Compound  Space group  Method  Result
SrCuInSe3  P21/m  r²SCAN+rVV10  one-dimensional rms displacement of Sr atoms at 298 K 0.107 Å; one-dimensional rms displacement of Cu atoms at 298 K 0.123 Å; one-dimensional rms displacement of In atoms at 298 K 0.105 Å; one-dimensional rms displacement of Se atoms at 298 K 0.100 Å
Ge2ON2  Cmc21  r2SCAN  one-dimensional rms displacement of Ge atoms at 298 K 0.063 Å; one-dimensional rms displacement of O atoms at 298 K 0.096 Å; one-dimensional rms displacement of N atoms at 298 K 0.078 Å
Li$_{4}$BH$_{10}$N$_{3}$  I2$_{1}$3, No. 199  r2SCAN  one-dimensional rms displacement of Li atoms at 298 K 0.152 Å; one-dimensional rms displacement of B atoms at 298 K 0.142 Å; one-dimensional rms displacement of N atoms at 298 K 0.133 Å; one-dimensional rms displacement of H atoms at 298 K 0.222 Å
MnZn$_{3}$Se$_{4}$  P$\bar{4}$3m, No. 215  r2SCAN  one-dimensional rms displacement of Zn atoms at 298 K 0.115 Å; one-dimensional rms displacement of Mn atoms at 298 K 0.114 Å; one-dimensional rms displacement of Se atoms at 298 K 0.100 Å
chalcopyrite GaInP$_{2}$  -  r2SCAN  one-dimensional rms displacement of In atoms at 298 K 0.093 Å; one-dimensional rms displacement of Ga atoms at 298 K 0.088 Å; one-dimensional rms displacement of P atoms at 298 K 0.085 Å
Y$_{2}$SiO$_{4}$S  Pbcm, No. 57  r2SCAN  one-dimensional rms displacement of Y atoms at 298 K 0.070 Å; one-dimensional rms displacement of Si atoms at 298 K 0.060 Å; one-dimensional rms displacement of O atoms at 298 K 0.076 Å; one-dimensional rms displacement of S atoms at 298 K 0.092 Å
NdPS  Pnma  r2SCAN  one-dimensional rms displacement of Nd atoms at 298 K 0.075 Å; one-dimensional rms displacement of P atoms at 298 K 0.085 Å; one-dimensional rms displacement of S atoms at 298 K 0.079 Å
Mg$_{4}$B$_{6}$O$_{12}$Se  I$\bar{4}$3m, No. 217  r2SCAN  one-dimensional rms displacement of Mg atoms at 298 K 0.081 Å; one-dimensional rms displacement of B atoms at 298 K 0.064 Å; one-dimensional rms displacement of O atoms at 298 K 0.073 Å; one-dimensional rms displacement of Se atoms at 298 K 0.083 Å